* amorphous-phase InGaZnO₄, Zn atom (bonded to 5 O; 3.92 Å from the defect) at interstitial H (charge -1; as H on metal; nearest metals Zn at 1.8 Å, Ga at 1.8 Å, In at 2.1 Å, In at 2.7 Å and Zn at 3.1 Å): r²SCAN (remark: such values missed their lab check; a learned potential made the glass; usually not the lowest form at this charge) C_Q (e²qQ/h) of ⁶⁷Zn 28.9 MHz, electric-field-gradient (EFG) asymmetry η 0.20